Computed values

[MACE-MPA-0 (machine-learned potential)] LuGaO₃ in I4/mcm: lowest ω_opt(Γ) (< 0 if imaginary) = -244.6 cm^-1
[PET-MAD-S 1.6 (machine-learned potential)] Cu₂FCl in P4/mmm: lowest ω_opt(Γ) (< 0 if imaginary) = -86.42 cm^-1
[MACE-MPA-0 (machine-learned potential)] TaPd₅ in F4̄3m: lowest ω_opt(Γ) (< 0 if imaginary) = -73.71 cm^-1
[PBE+D3(BJ)] Sb2S3 in Pnma, -1.5% uniaxial strain along [010]: lowest ω_opt(Γ) (< 0 if imaginary) = 28.31 cm^-1
[PET-OMat-S (machine-learned potential)] LaPb2TaO6 in Pmm2: lowest ω_opt(Γ) (< 0 if imaginary) = -116.9 cm^-1
[PBEsol] ordered Hf₀.₅Zr₀.₅O₂ in P4̄m2: lowest ω_opt(Γ) (< 0 if imaginary) = 98.25 cm^-1, mean electronic dielectric constant ε∞ = 5.365, long-wavelength refractive index n∞ averaged over polarisation directions = 2.316, birefringence n∥ − n⊥ relative to the optic axis = -0.115
[PBEsol] InGa₂B₂N₅ in I4̄m2: lowest ω_opt(Γ) (< 0 if imaginary) = 97.08 cm^-1, mean electronic dielectric constant ε∞ = 6.351, long-wavelength refractive index n∞ averaged over polarisation directions = 2.520
[PBEsol] Ca₂VN₃ in C2/c, under 6 GPa: lowest ω_opt(Γ) (< 0 if imaginary) = 77.94 cm^-1, mean electronic dielectric constant ε∞ = 7.226, long-wavelength refractive index n∞ averaged over polarisation directions = 2.688